Computed values

1. Hf0.5Zr0.5O2:N in the monoclinic P21/c phase, N on 3.12% of the anion sublattice, compensating V_O on 1.56% of sites, ε_xx = ε_yy = 0% referred to the polar phase's (001) plane, this phase's own lowest-energy orientation, one SQS realization, Hf16Zr16O61N2: LDA (remark: not checked against measurements) shortest edge of the pseudocubic cell 4.999 Å, middle edge of the pseudocubic cell 5.194 Å, longest edge of the pseudocubic cell 5.242 Å
2. monoclinic (P21/c) Hf0.5Zr0.5O2 with Ce on 6.25% of the cation sites, clamped to the polar phase's (001) plane at +2% biaxial strain, in its own lowest orientation, one quasi-random Hf15Zr15Ce2O64 cell: LDA (remark: not checked against measurements) shortest edge of the pseudocubic cell 5.116 Å, middle edge of the pseudocubic cell 5.125 Å, longest edge of the pseudocubic cell 5.319 Å
3. P42/nmc-phase Hf0.5Zr0.5O2 whose cation sites are 18.8% Gd and whose O sites are 4.69% vacant, the vacancies compensating the dopant, relaxed lattice parameters and positions (zero stress), one Hf13Zr13Gd6O61 SQS, no configurational averaging: LDA (remark: not checked against measurements; the tetragonal cell is distorted, and is tetragonal only on average; nearer to cubic than to tetragonal) shortest edge of the pseudocubic cell 5.087 Å, middle edge of the pseudocubic cell 5.095 Å, longest edge of the pseudocubic cell 5.096 Å
4. polar orthorhombic (Pca21) HfO2 with Al on 6.25% of the cation sites and compensating vacancies on 1.56% of the O sites, clamped to the polar phase's (001) plane at +1% biaxial strain, in its own lowest orientation, one quasi-random Hf30Al2O63 cell: LDA (remark: not checked against measurements) shortest edge of the pseudocubic cell 4.932 Å, middle edge of the pseudocubic cell 5.008 Å, longest edge of the pseudocubic cell 5.218 Å